Computed values

formula & case & functional & remark & infrared intensity (per cell, field normal to the surface) [km/mol] \\
\hline
α-cristobalite SiO$_2$(101) surface with 4.9 single silanol groups per nm² & band of the antisymmetric C-H stretch of CH3 bonded to C (12 modes per cell) at the reacting site after the step O-H* + Mo(NtBu)2(NMe2)2 → O-Mo(NtBu)2(NMe2)* + HNMe2, 1.6 nm² cell & rev-vdW-DF2 & not checked against measurements; the product may have lower forms & 39 \\
otherwise clean Si(001)-2×1 & band of the Si-Cl stretch of Cl bonded to Si (mixed with the motion of the slab's own bonds; one mode per cell) at the reacting site before the step Cl* + H* → HCl(g) (at neighbouring atoms of two dimers in one row (Si-Cl and Sn-H)), 2.4 nm² cell & r2SCAN+rVV10 & not checked against measurements; this method's intensities are noisy on Si and Ge, and weak ones by twofold or more & 28 \\